When a lead dopant on a gallium site (PbGa) in ordered In0.625Ga0.375As (R3, #146) (substituted fraction x = 1/6) is calculated with HSE, the calculated width of the largest electronic gap close to EF is 0.494 eV and the calculated gap between the highest occupied and lowest unoccupied levels is 0.000 eV.
When a neutral cadmium-on-mercury antisite defect (CdHg) (next to 4 Te) in ordered Cd0.5Hg0.5Se0.5Te0.5 (P3m1, #156) (48-site supercell, all Δμ = 0 relative to the elemental phases) is calculated with HSE (remark: doubtful: it includes the strain energy of another functional's geometry), the defect formation energy is -0.67 eV.
When B substituting for N in AgNCO (P21/m) (1 in 12) is calculated with RS-DDH, the calculated width of the largest electronic gap close to EF is 2.688 eV and the calculated gap between the highest occupied and lowest unoccupied levels is 2.238 eV.
When strontium magnesium pyrophosphate (C2, #5) is calculated with SevenNet-0+D3(BJ) (machine-learned potential), the Voigt–Reuss–Hill shear modulus is 45.13 GPa, the Young's modulus E in the Hill approximation is 116.7 GPa, the ω_max(Γ) of the simulation cell is 1108 1/cm, the energy relative to the composition-weighted average of Sr2P2O7 and Mg2P2O7 in their C2/m forms is 8.383 meV per atom, the ν (Hill average) is 0.293 and the longitudinal wave speed cL in a polycrystal is 6.619 km s⁻¹.
When an antimony dopant on an iridium site (SbIr) in Cs2KIrF6 (Fm-3m, #225) (substituted fraction x = 1/4) is calculated with r²SCAN, the a is 9.179 Å, the average distance from the dopant site to its 6 nearest neighbors is 2.164 Å and the volume change per atom is 2.625 %.
We ran r²SCAN on a neutral platinum-on-indium antisite defect (PtIn) in Pt9In2Bi (P4/mmm, #123) (simulation box of 24 atoms) and found that its N(E) within ~0.4 eV of EF is 0.775 states/eV per atom.
We ran GGA-PBEsol on the Rh2Co3Ni(11-20) surface (P3m1, #156) (slab thickness = 6.4 Å) and found that its mean distance to the closest neighbouring atom is 2.397 Å, its geometric slab thickness excluding atomic radii is 5.188 Å and its separation of the closest pair of atoms is 2.319 Å.
When the (10-10) surface of Ti6CuGa2 (P-62m) (6.3 Å film) is calculated with HSE, the calculated E_gap is 0.00 eV.
We ran GGA-PBEsol on the KZrF5(001) surface (Immm, #71) (slab thickness = 9.1 Å) and found that its electron affinity χ is 3.42 eV.
We ran r²SCAN on Ga substituting for Zn (next to 4 Al, 4 Hf and 4 Zn) in Hf2Zn3Al3 (Pmmm) (1 in 12) and found that its N(E) within ~0.4 eV of EF is 0.262 states/eV per atom.
When PbBi3Fe3TiO12 (P1, #1) is calculated with PBEsol+DMFT (remark: not the ground state), the highest long-lived on-site d-electron moment in the paramagnetic (PM) phase is 4.692 Bohr magnetons and the maximum instantaneous local moment of a d shell is 4.720 Bohr magnetons.
When the RuRh2(11-20) surface (P-3m1, #164) (slab thickness = 4.0 Å) is calculated with GGA-PBEsol, the N(E) within ~0.2 eV of EF is 1.549 states/eV per atom.